In$_{3}$P$_{2}$As [Imm2, orthorhombic]
functional: r2SCAN meta-GGA
calculated density: 5.005 g/cm³
nearest-neighbor distance averaged over all atoms: 2.570 angstrom

Fe-Pd compound Fe$_{4}$Pd [I4/mmm, tetragonal]
functional: PET-OMat-S (machine-learned potential)
lowest zone-center optical phonon frequency (negative if imaginary): 113.7 cm-1